Simulation summary

In2GaBNP3 (space group P1, no. 1) (+2% (010) biaxial strain) was studied in evGW@r2SCAN, where its theoretical minimum direct band gap equals 0.671 eV.
BeAg2HfS4 (space group I-42m) was studied in HSE06, where its theoretical minimum direct band gap equals 3.003 eV.